Simulation summary

formula; space group; system; theory; mean NN distance [Å]; film thickness t from the outermost nuclear positions [Å]; minimum nearest-neighbour distance [Å]
MgO2Zn (11-20) surface; P3m1; 9.9 Å slab; PBE; 1.950; 8.319; 1.888